(001)Si/SiO₂ structure (model no. 3), Si atom (bonded to 1 H at 1.47 Å, 2 O at 1.62 to 1.76 Å and 1 Si at 2.31 Å; bonded to the added H; 0.2 Å into the Si from the interface) at interstitial H (charge +1; 0.5 Å into the amorphous SiO2 from the interface) in a stack by PBEsol ΔSCF on HSE06 geometries (remark: atoms' shifts narrowly missed their lab check; one small model of the interface; includes a wider rearrangement of the stack; the frozen core made Si's shifts 12% too large in test molecules) -> Si 2p core-level shift relative to the mean binding energy inside defect-free Si 2.49 eV, initial-state Si 2p CLS vs. the mean line of the defect-free Si interior 1.48 eV, final-state relaxation part of the Si 2p chemical shift vs. the average line inside defect-free silicon 1.01 eV